Calculated properties

compound	space group	functional	remark	Hill shear modulus [GPa]	VRH Young's modulus [GPa]	C11 [GPa]	C12 [GPa]	C13 [GPa]	C33 [GPa]
Ge3Si2C	P3m1	SevenNet-0 (machine-learned potential)	doubtful: it relaxed to a cell whose proportions differ from the given one's by over 8%	26.24	71.64	107.7	58.18	85.48	175.6